Computed values

Cs2SrCrI6 (space group C2/m)
functional: r²SCAN+U+rVV10
effective valence band density of states (300 K): 1e+20 cm^-3
energy separation to the next valence band of the same spin: 0.81 eV
depth of the opposite-spin valence-band top below the VBM: 0.93 eV

Dy2CuGe4O12 (space group P-1)
functional: DFT-r2SCAN
effective valence band density of states (300 K): 2e+20 cm^-3
energy separation to the next valence band of the same spin: 0.45 eV
depth of the opposite-spin valence-band top below the VBM: 0.21 eV

Rb3Ti2Cl9 (space group Cmc21)
functional: r²SCAN+U+rVV10
effective valence band density of states (300 K): 3.7e+20 cm^-3
energy separation to the next valence band of the same spin: 0.00 eV
depth of the opposite-spin valence-band top below the VBM: 1.79 eV

Na2Li2IrO4 (space group C2/m)
functional: DFT-r2SCAN
effective valence band density of states (300 K): 3.3e+20 cm^-3
energy separation to the next valence band of the same spin: 0.55 eV
depth of the opposite-spin valence-band top below the VBM: 0.22 eV

Li2ScNpSe4 (space group P2/m)
functional: DFT-r2SCAN
effective valence band density of states (300 K): 2.6e+19 cm^-3
energy separation to the next valence band of the same spin: 0.21 eV
depth of the opposite-spin valence-band top below the VBM: 1.63 eV

RbK2TiCl6 (space group P1)
functional: r²SCAN+U+rVV10
effective valence band density of states (300 K): 7.9e+20 cm^-3
energy separation to the next valence band of the same spin: 1.76 eV
depth of the opposite-spin valence-band top below the VBM: 1.80 eV

GdICl2 (space group C2/m)
functional: r²SCAN+rVV10
effective valence band density of states (300 K): 6.3e+20 cm^-3
energy separation to the next valence band of the same spin: 0.01 eV

C10H18CuN4O14P4 (space group P-1)
functional: r²SCAN+rVV10
effective valence band density of states (300 K): 3.5e+20 cm^-3
energy separation to the next valence band of the same spin: 0.10 eV
depth of the opposite-spin valence-band top below the VBM: 0.10 eV

Ca2Cu(PO4)2 (space group P-1)
functional: DFT-r2SCAN
effective valence band density of states (300 K): 5.9e+20 cm^-3
energy separation to the next valence band of the same spin: 0.68 eV
depth of the opposite-spin valence-band top below the VBM: 0.43 eV

NaTlNiCl6 (space group P-31c)
functional: r²SCAN+U+rVV10
effective valence band density of states (300 K): 9.7e+20 cm^-3
energy separation to the next valence band of the same spin: 0.00 eV
depth of the opposite-spin valence-band top below the VBM: 0.11 eV

NaPdInF6 (space group P-31c)
functional: DFT-r2SCAN
effective valence band density of states (300 K): 3.8e+21 cm^-3
energy separation to the next valence band of the same spin: 0.00 eV
depth of the opposite-spin valence-band top below the VBM: 0.33 eV

CeZrMoO6 (space group P42nm)
functional: r²SCAN+U
effective valence band density of states (300 K): 3.6e+20 cm^-3
energy separation to the next valence band of the same spin: 0.00 eV
depth of the opposite-spin valence-band top below the VBM: 1.35 eV